Calculated properties

- Ti-decorated Σ7 (213̄0)[0001] STGB of HCP Ru, 1.64 solute atoms per nm²: RPBE (remark: the same calculation in r2SCAN missed its lab check) most negative segregation energy among the sites, from the most stable site in bulk Ru (negative = attractive) -0.94 eV